Computed values

Compound & Case & Functional & Remark & Binding energy of occupied level 14, counted from the highest, with levels of like energy grouped [eV] & Binding energy of occupied level 15, counted from the highest, with levels of like energy grouped [eV] \\
\hline
gaseous GaMe2(CH2SiMe3) & name: dimethyl(trimethylsilylmethyl)gallium & G0W0@ωB97X-D3(BJ)//ωB97X-D3(BJ) & not checked against measurements & 23.0 & 25.2 \\